Formula  Space group  Theory  Result
HfS<sub>6</sub>Zr<sub>2</sub>  C2/m  r²SCAN+rVV10  in-plane electron mass 0.54 m0; electron density-of-states effective mass 1.8 m0; N<sub>c</sub> at 300 K 6.1e+19 cm^-3; ΔE to next CB 0.19 eV; hole effective mass m<sub>h</sub>* 0.81 m0; in-plane m<sub>h</sub>* 2.7 m0
Ac<sub>2</sub>Na<sub>3</sub>PuSe<sub>6</sub>  C2/m  r²SCAN+rVV10 shifted to the HSE06 gap  n(0) 2.16; ion-clamped dielectric constant 4.67; n(589 nm) 2.24; long-wavelength Δn 0.115; birefringence Δn at 589 nm 0.135; Abbe number (ν<sub>d</sub>) 20